crystal  symmetry  method  birefringence at 589 nm, if that lies below the direct gap  refractive index at 589 nm, if that lies below the direct gap
magnesium mercury telluride Mg2HgTe3  Cc  r2SCAN with independent particles and G0W0's gap, at 589 nm  0.053  2.71